- HfZrNiS4 [Cm]: r2SCAN shortest Hf nearest-neighbour distance 2.502 Å, maximum first-shell Hf–neighbour separation r_max 2.906 Å